alpha-MnTe (P63/mmc)
functional: LDA
Fermi velocity averaged over the Fermi surface: 2.897 10⁵ m/s
largest local spin magnetic moment μ_spin: 3.944 μB
observed: ordered moment = 5 μB (NiAs type, for Mn)

Co1 Te2 Zn1 (No. 156)
functional: GGA-PBEsol
Fermi velocity averaged over the Fermi surface: 2.677 10⁵ m/s
largest local spin magnetic moment μ_spin: 1.747 μB

Ag1 Al1 Au1 (No. 160)
functional: r²SCAN
remark: doubtful
Fermi velocity averaged over the Fermi surface: 10.10 10⁵ m/s

Pb1 Sb2 Si1 (No. 160), external pressure of 2 GPa
functional: SCAN
Fermi velocity averaged over the Fermi surface: 9.318 10⁵ m/s